{"compound": "AlI3 on N(CH3)2-covered, Al-terminated Al3Ti(110) (N(CH3)2 coverage 3.6 nm⁻²)", "system": "surface cell area 1.4 nm²", "method": "RPBE//rev-vdW-DF2", "remark": "the same calculation in rev-vdW-DF2 missed its lab check on clean surfaces; the layer rearranges into a higher form than its reference, and a lower one may exist; an adsorbed state may be short-lived; it may split as it lands", "change in adsorption energy from the clean surface (positive if weaker) [eV]": 2.08}